DFT results

Task: estimate the scalar-relativistic PBE0 result for the Cu + Cs system (two neutral atoms in free space) (zero of energy at infinitely separated atoms, lowest electronic state obtained) (remark: not checked against measurements).
Answer: pair potential V(r) at r = 0.3 Å 9549.3 eV, pair potential V(r) at r = 0.35 Å 6422.5 eV, pair potential V(r) at r = 0.45 Å 3181.8 eV, pair potential V(r) at r = 0.5 Å 2274.8 eV, pair potential V(r) at r = 0.6 Å 1252.7 eV and pair potential V(r) at r = 0.7 Å 738.1 eV